rev-vdW-DF2 run on fragmentation of adsorbed Al(CH3O)I into AlI and CH3O adspecies on Al-terminated Al3Ta(110) (remark: this method missed its lab check; the saddle has no imaginary mode on a rigid slab) finished: reaction barrier measured from the adsorbed reactant = 0.72 eV
optB88-vdW//rev-vdW-DF2 run on Ru(0001) surface reaction step RuCl2(CO)3(s) + AlH2(s) → RuCl(CO)3(s) + AlH2Cl(s), with (s) denoting an adsorbed surface species (remark: this method puts whole depositions too far uphill) finished: ΔE of reaction with adsorbates at infinite separation = -1.12 eV
HSE06-D3(BJ)//r2SCAN+rVV10 with a ωB97M-V cluster correction run on F-Si(100) surface (2×1, 1 F on each dimer atom), etch step (*Si)2(*SiF)SiF + HF(g) → (*Si)2SiF2 + *SiHF (HF breaking the Si-Si dimer bond; biaxially strained by -2%), supercell cross-section 1.14 nm² (remark: r2SCAN+rVV10 missed its lab check on barriers) finished: energy barrier from the adsorbed reactants to the transition state = 1.63 eV, ΔETS vs. isolated reactants = 1.30 eV, reverse activation energy = 2.84 eV, overall energy barrier (largest rise from any state to a later one) = 1.63 eV
r2SCAN + T-matrix and Boltzmann transport run on ZnInGaO4 (space group R3m), Ge on In's site, ordered model, charge +1, no free-carrier scattering, 1e20 defects/cm³, averaged over directions (remark: this method missed its lab check on dopants that give free carriers; the defect's scattering is probably a little low; the real, disordered material conducts heat much less well) finished: lattice thermal conductivity at 300 K with defect scattering from force-constant changes only = 23.4 W m⁻¹ K⁻¹
r2SCAN on r2SCAN+rVV10 geometries run on hydroxylated monoclinic HfO2 (-111) facet with 2.3 terminal OH and 2.3 μ-OH groups per nm², C atom (bonded to 2 H and 2 C; 2.4 Å above the adsorbate-free surface's top heavy atom; one of 3 alike) of intact adsorbed HexSH, adsorption density 0.76 nm⁻² finished: ground-state Bader charge of C = 0.07 e, Bader charge of C with the core hole (hole charge included) = -1.07 e, adsorbate's uptake of Bader electrons in response to core ionisation (overstates the charge transfer) = 0.08, range (max − min) of C 1s shifts over like atoms in the initial-state approximation = 0.37 eV
transition-state theory on HSE06-D3(BJ)//r2SCAN+rVV10 run on a-SiO2 (4.1 OH/nm²), (ethylcyclopentadienyl)(pyrrolyl)ruthenium adsorbed on a full inhibitor layer of acetic acid (bound by AcOH + OH* → C2H3O2* + H2O; 3.4 per nm²), simulation cell cross-section 1.45 nm² (remark: not checked against measurements; one patch of a glass that a learned potential made; the slab has a lower form; with estimated vibrations) finished: activation energy for molecular desorption from the Arrhenius equation at 250 °C = 0.65 eV, lg(k_des/s⁻¹), molecular desorption, T = 150 °C = 10.2, lg(k_des/s⁻¹), molecular desorption, T = 250 °C = 11.7, lg(k_des/s⁻¹), molecular desorption, T = 350 °C = 12.7
rev-vdW-DF2 run on AlH3Cl on Mo(110) (remark: this method missed its lab check; a bond is so stretched that an adsorbate may be little more than its pieces; some starts fell apart, so it may be short-lived) finished: formation energy E_f with respect to solid aluminum and gaseous HCl and H2 = -3.45 eV
RPBE ΔSCF on r2SCAN+rVV10 geometries run on clean (111) surface of copper, Ge atom (in Ge2H5; bonded to 3 H and Ge) of reacted Ge2H6 (split into Ge2H5 (on Cu) and H (on Cu)), adsorption density 1.14 nm⁻² (remark: its lab check passed, but had no case like this; a 3p hole stands in for the 3d one; other products may be lower) finished: Ge 3d5/2 BE (vs. EF, one-point calibration to experiment) = 29.73 eV